Computed values

Zr10C9 (C2/c); r2SCAN meta-GGA (remark: metallic, and in good metals electrons carry most of the heat); bulk over shear modulus 1.31; longitudinal sound speed 8.04 km/s; transverse sound speed 4.94 km/s; mean sound speed 5.45 km/s; Debye temperature 676 K; minimum lattice thermal conductivity 1.7 W/(m K)
Nb2Cr3Al (R-3m); r2SCAN meta-GGA; field gradient Vzz (Nb) -0.81 ×10²¹ V/m²; field gradient's asymmetry (Nb) 0.00; quadrupole coupling size (Nb) 6.26 MHz; highest NQR line (Nb) 1.04 MHz; field gradient Vzz (Cr) 2.66 ×10²¹ V/m²; field gradient's asymmetry (Cr) 0.03
Ag3Bi7S12 (C2/m); r2SCAN shifted to the HSE06 gap; refractive index at 589 nm (at 33° from a) 4.23; refractive index at 589 nm (at 21° from c) 4.61; refractive index at 589 nm (along b) 4.84
Y₄SnGeTe₂ (I4̄m2, #119); r2SCAN+rVV10; elastic constant (C11) 162 GPa; elastic constant (C12) 16.3 GPa; elastic constant (C13) 17.7 GPa; elastic constant (C33) 139 GPa; elastic constant (C44) 27.1 GPa; elastic constant (C66) 28.5 GPa
Ta3FeRu2 (P4/mmm), 99Ru Mössbauer spectrum; r2SCAN meta-GGA; isomer shift against Ru metal (Ru) 0.02 mm/s; quadrupole coupling (Ru) -0.09 mm/s; field gradient Vzz (Ru) -1.15 ×10²¹ V/m²; field gradient's asymmetry (Ru) 0.00
Ti₄Ru (R3̄m, #166); r2SCAN meta-GGA; elastic constant (C11) 236 GPa; elastic constant (C12) 102 GPa; elastic constant (C13) 93.8 GPa; elastic constant (C33) 280 GPa; elastic constant (C44) 70.0 GPa; elastic constant (C14) 1.7 GPa
Sr2InGa (P4/mmm); r2SCAN meta-GGA; mean interband ε2 from 800 to 2500 nm 58
Ba₄InBi (C2/c, #15); r2SCAN meta-GGA; volume 49.0 Å³ per atom